DFT results

Ir_Al antisite 2.2 Å below the Al/Ir-terminated IrAl(110) surface / r²SCAN+rVV10 on rescaled rev-vdW-DF2 geometries (remark: the same calculation in rev-vdW-DF2 missed its lab check on pure metals) / formation energy of substitutional Ir on the Al site (referenced to the elemental solids) 3.83 eV / segregation energy ΔE_seg referenced to a like site 4.4 Å beneath the surface (negative values favour this site) -0.58 eV